Calculated properties

A neutral Ag vacancy (site 3 of 4) in Ag4CuIn3 (P3m1) (32-atom cell) was studied in DFT (PBEsol), where its electronic DOS in a window of about ±0.4 eV centered on the Fermi energy equals 0.299 states/eV per atom.
The (101) face of tetragonal HfMoSi4 (P4/mmm, no. 123) (12.0 Å film) was studied in DFT (PBEsol), where its electronic DOS in a window of about ±0.2 eV centered on the Fermi energy equals 0.482 states/eV per atom.
hexagonal Pd3Cu (P6_3/mmc, no. 194) was studied in MACE-MPA-0 (machine-learned potential), where its elastic stiffness constant C44 equals 32.43 GPa, its polycrystalline Poisson's ratio ν (Hill average) equals 0.362, its speed of sound (longitudinal, polycrystalline) equals 4.279 km/s, its polycrystalline transverse sound velocity equals 1.991 km/s and its Debye temperature from elastic constants equals 272.2 K.
Within DFT (r2SCAN), YNiCuSi2 (I-4m2) is found to have a cell parameter a of 3.958 Å and a unit cell dimension c of 9.676 Å.
Within r²SCAN+D3(BJ), a freestanding sheet of monoclinic Hf3Ta2S2Se8 (Cm, no. 8) (1 layer) is found to have a formation energy per atom of -1.25 eV atom⁻¹.
Within GW (G0W0 from r²SCAN), a Zn atom occupying a Hg lattice site (Zn_{Hg}) (site 1 of 3) in monoclinic Cd5Hg3Se4Te4 (Pm, no. 6) (1 in 6) is found to have a theoretical widest DOS gap near the Fermi level E_F of 0.520 eV and a theoretical gap between the highest occupied and lowest unoccupied levels of 0.520 eV.
Within BEEF-vdW, a neutral Ni vacancy in Ru2NiCuAl2 (P4mm) (24-atom cell, from the pure elements) (remark: doubtful: it includes the strain energy of another functional's geometry) is found to have an E_f of 1.12 eV.
Within r²SCAN+SOC, a Se atom occupying a N lattice site (Se_{N}) in δ′-dititanium nitride (I4_1/amd, no. 141) (1 in 10) is found to have an electronic DOS in a window of about ±0.4 eV centered on the Fermi energy of 0.513 states/eV per atom.